Q: What does PET-MAD-S 1.6 (machine-learned potential) give for rhombohedral ordered Sc0.5In0.5N in R-3m, rhombohedral?
A: The lowest optical phonon frequency at Γ (imaginary shown as negative) is 155.8 cm^-1.